When carbon at the nitrogen position adjacent to carbon at the silicon position in β-Si₃N₄ (q = -3, 3-fold coordinated N site, host N–Si bond lengths 1.73–1.74 Å) is calculated with r2SCAN meta-GGA, the net Bader charge of one nitrogen atom located 1.8 Å from the centre of the defect is -1.94 e, the q_Bader(Si) averaged over 2 atoms 2.4 Å from the defect center is 3.02 e, the net Bader charge of one nitrogen atom located 2.5 Å from the centre of the defect is -2.22 e, the net Bader charge of one silicon atom located 2.6 Å from the centre of the defect is 3.00 e, the net Bader charge of one nitrogen atom located 2.7 Å from the centre of the defect is -2.22 e and the net Bader charge of one silicon atom located 2.7 Å from the centre of the defect is 3.07 e. When an N atom (bonded to 2 C and Si, and to Si of the surface) of intact adsorbed SiMe2(NMe2)2 on dried a-SiO₂ slab with a free OH coverage of 1.4 nm⁻² and strained Si exposed at the surface (adsorbate coverage of 0.69 per nm²) is calculated with r2SCAN on r2SCAN+rVV10 geometries (remark: one small patch, and a learned potential made the glass; the surface is metastable, as it has a lower form), the Q_Bader of N (ground state) is -1.57 e, the Bader charge of N with the core hole (hole charge included) is -1.36 e and the Bader electron gain ΔN of the adsorbate in response to core ionization (overestimates the transferred charge) is 0.14. When aluminum at the gallium position adjacent to a gallium-site vacancy in wurtzite GaN (space group P6₃mc) (defect charge of -3) is calculated with r2SCAN meta-GGA, the net Bader charge of one nitrogen atom located 3.5 Å from the centre of the defect is -1.58 e and the q_Bader(Ga) averaged over 2 atoms 4.1 Å from the defect center is 1.61 e. When a nitrogen-site vacancy adjacent to hydrogen at an interstitial site in wurtzite AlN (space group P6₃mc) (defect charge of -2) is calculated with r2SCAN meta-GGA (remark: the vacancy's electrons may be shared out unevenly), the net Bader charge of one nitrogen atom located 3.4 Å from the center of the defect, for the lower-valued of 2 kinds of site there is -2.45 e, the Bader charge of one N atom 3.4 Å from the defect center (higher value of the 2 types at that distance) is -2.39 e, the q_Bader(Al) averaged over 2 atoms 3.5 Å from the defect center is 2.40 e, the net Bader charge of one nitrogen atom located 3.6 Å from the centre of the defect is -2.43 e, the net Bader charge of one nitrogen atom located 3.8 Å from the centre of the defect is -2.40 e and the net Bader charge of one nitrogen atom located 3.9 Å from the centre of the defect is -2.41 e. We ran r2SCAN on r2SCAN+rVV10 geometries on an N atom (bonded to C and N, and to Cu of the surface) of intact adsorbed 1,2,4-triazole on clean Cu(111) (adsorbate coverage of 1.14 per nm²) and found that its Q_Bader of N (ground state) is -0.77 e, its Bader charge of N with the core hole (hole charge included) is -0.82 e and its Bader electron gain ΔN of the adsorbate in response to core ionization (overestimates the transferred charge) is 0.68. We ran r2SCAN on r2SCAN+rVV10 geometries on an N atom (in C6H18N3Ti; bonded to 2 C and Ti; one of 2 alike) of the adsorbed product of the step O-H* + Ti(NMe2)4 → O-Ti(NMe2)3* + HNMe2 on amorphous InGaZnO₄ surface at a coverage of 6.9 OH per nm² (adsorbate coverage of 0.86 per nm²) (remark: one small patch, and a learned potential made the glass; the surface is metastable, as it has a lower form; the product may have lower forms) and found that its Q_Bader of N (ground state) is -1.22 e, its Bader charge of N with the core hole (hole charge included) is -1.19 e, its Bader electron gain ΔN of the adsorbate in response to core ionization (overestimates the transferred charge) is 0.24 and its full span of initial-state N 1s XPS shifts within the set of like atoms (highest − lowest) is 0.33 eV. When an N atom (bonded to 5 Ti at 2.10 to 2.20 Å and 1 Hf at 2.66 Å; in the electrode's outer plane) in a stack of a-HfO₂ between two TiN(001) contacts (5.2 extra O/nm²) is calculated with r2SCAN meta-GGA (remark: one small model of the interface; the stack has a lower, rebuilt form), the topological (Bader) charge of N in the ground state is -1.73 e. We ran r2SCAN on r2SCAN+rVV10 geometries on an N atom (in C6H19N2Si, which has no bond to the surface; bonded to 2 C and Si) of reacted SiMe2(NMe2)2 (turned into C6H19N2Si (with H from the slab, with no bond to the surface)) on OH-terminated anatase TiO₂(001) (4.7 terminal OH nm⁻²) (adsorbate coverage of 0.78 per nm²) (remark: the real surface's full reconstruction is left out; other products may be lower) and found that its Q_Bader of N (ground state) is -1.59 e, its Bader charge of N with the core hole (hole charge included) is -1.34 e and its Bader electron gain ΔN of the adsorbate in response to core ionization (overestimates the transferred charge) is 0.06. When an N atom (bonded to 2 C and Ti) of intact adsorbed Ti(NMe2)4 on clean Mo(110) (adsorbate coverage of 0.89 per nm²) is calculated with r2SCAN on r2SCAN+rVV10 geometries (remark: the hole is probably overscreened in this small cell; a charge-transfer final state, so the main line may lie higher), the Bader charge of N with the core hole (hole charge included) is -1.18 e and the Bader electron gain ΔN of the adsorbate in response to core ionization (overestimates the transferred charge) is 0.78. When Nᵢ diffusion in CuAl₂ (space group I4/mcm) (N at the maximum of the energy profile for [001] diffusion, neighboring 5 Al) is calculated with r2SCAN meta-GGA, the QTAIM atomic charge q(N) is -2.42 e and the V_Bader(N) is 15.3 Å³. We ran r2SCAN (VASP) on N on Si's site at the intrinsic stacking fault on (111) in Si (space group Fd-3m) (defect charge of +1) and found that its QTAIM charge of N in the site adjacent to the fault plane is -2.1 e, its distance from N on the site closest to the fault plane to its nearest Si neighbor is 2.018 Å, its off-center displacement of N at the site closest to the fault plane is 0.02 Å, its QTAIM charge of N at a site remote from the fault is -2.1 e, its distance from N to its nearest Si neighbor in the bulk-like region far from the fault is 2.024 Å and its off-site shift Δr(N) at a site remote from the fault is 0.00 Å. We ran r2SCAN on r2SCAN+rVV10 geometries on an N atom (in N2; bonded to N) of reacted N2O (split into N2 (on Ir) and O (on Ir)) on (2×2)-O_fcc/Ir(111) at θ_O = 0.25 (adsorbate coverage of 0.98 per nm²) (remark: other products may be lower) and found that its Q_Bader of N (ground state) is 0.40 e, its Bader charge of N with the core hole (hole charge included) is -0.56 e and its Bader electron gain ΔN of the adsorbate in response to core ionization (overestimates the transferred charge) is 0.96.